tetragonal Si₁₁C (P-4m2), P_Si (site 4 of 6), 1 in 44
functional: r²SCAN
substitution energy E_sub: -0.03 eV

BaLaAu4 (I-4m2)
functional: HISS
calculated electronic band gap: 0.00 eV

cubic SnTiBa₂O₆ (Fm-3m)
functional: r²SCAN
V/N: 13.4 Å^3/atom

Y4Rh3Pd (P4/mmm), neutral Rh vacancy (site 2 of 3), 32-atom cell, from the pure elements
functional: r²SCAN
formation energy E_f: 1.84 eV